Calculated properties

r2SCAN predicts that SrLaPd4Si4 (space group P4/mmm) has an ε_2^inter(0.5 eV) of 52, an ε_2^inter(0.75 eV) of 37, an ε_2^inter(1 eV) of 27, an ε_2^inter(1.25 eV) of 17, an ε_2^inter(1.5 eV) of 15 and an ε_2^inter(2 eV) of 7.6.
r2SCAN gives intermetallic Mg6Pd2Ga (space group Immm) an ε_2^inter(3 eV) of 6.5 and an ε_2^inter(5 eV) of 2.7.
r2SCAN predicts that iridium silicide (Ir3Si2) (space group P-3m1) has an ε_2^inter(0.5 eV) of 26, an ε_2^inter(0.75 eV) of 18, an ε_2^inter(1 eV) of 10, an ε_2^inter(1.25 eV) of 7.8, an ε_2^inter(1.5 eV) of 7.4 and an ε_2^inter(2 eV) of 14.
r2SCAN predicts that scandium cadmium carbide (Sc2Cd2C) (space group R-3m) has an ε_2^inter(0.5 eV) of 48, an ε_2^inter(0.75 eV) of 42, an ε_2^inter(1 eV) of 26, an ε_2^inter(1.25 eV) of 26, an ε_2^inter(1.5 eV) of 31 and an ε_2^inter(2 eV) of 20.
r2SCAN gives intermetallic La2IrAg (space group Pnma) an ε_2^inter(0.5 eV) of 82, an ε_2^inter(0.75 eV) of 40, an ε_2^inter(1 eV) of 27, an ε_2^inter(1.25 eV) of 16, an ε_2^inter(1.5 eV) of 18 and an ε_2^inter(2 eV) of 16.
r2SCAN gives Sc2RhSi3 (space group Cm) an ε_2^inter(3 eV) of 15 and an ε_2^inter(5 eV) of 10.
r2SCAN+rVV10 predicts that laitakarite (Bi4Se2S) has an ε_2^inter(0.5 eV) of 23, an ε_2^inter(0.75 eV) of 21, an ε_2^inter(1 eV) of 18, an ε_2^inter(1.25 eV) of 18, an ε_2^inter(1.5 eV) of 17 and an ε_2^inter(2 eV) of 16.
r2SCAN predicts that YbPd (space group Pm-3m) has an ε_2^inter(0.5 eV) of 62, an ε_2^inter(0.75 eV) of 53, an ε_2^inter(1 eV) of 38, an ε_2^inter(1.25 eV) of 34, an ε_2^inter(1.5 eV) of 24 and an ε_2^inter(2 eV) of 10.
r2SCAN predicts that scandium nickel phosphide (ScNi6P4) (space group P-6m2) has an ε_2^inter(3 eV) of 14 and an ε_2^inter(5 eV) of 8.1.
r2SCAN gives Ti2AlC (space group R-3m) an ε_2^inter(0.5 eV) of 33, an ε_2^inter(0.75 eV) of 35, an ε_2^inter(1 eV) of 27, an ε_2^inter(1.25 eV) of 19, an ε_2^inter(1.5 eV) of 19 and an ε_2^inter(2 eV) of 21.
r2SCAN predicts that Ti4CO (space group I41md) has an ε_2^inter(3 eV) of 14 and an ε_2^inter(5 eV) of 8.2.
r2SCAN predicts that intermetallic MgHf3Mn2 (space group P4/mmm) has an ε_2^inter(3 eV) of 23 and an ε_2^inter(5 eV) of 8.4.
r2SCAN gives intermetallic Pd9InGa2 (space group P4/mmm) an ε_2^inter(3 eV) of 12 and an ε_2^inter(5 eV) of 5.5.
r2SCAN predicts that zirconium selenide (ZrSe) (space group Pnma) has an ε_2^inter(0.5 eV) of 26, an ε_2^inter(0.75 eV) of 25, an ε_2^inter(1 eV) of 29, an ε_2^inter(1.25 eV) of 25, an ε_2^inter(1.5 eV) of 20 and an ε_2^inter(2 eV) of 15.
r2SCAN gives MgAg2Ga2 (space group R-3m) an ε_2^inter(3 eV) of 10 and an ε_2^inter(5 eV) of 2.7.
r2SCAN gives intermetallic Mo2Ni3Pt4 (space group C2/m) an ε_2^inter(3 eV) of 24 and an ε_2^inter(5 eV) of 7.8.